Ta2NbGe4Si2 in C222 by PBEsol => bulk modulus 173 GPa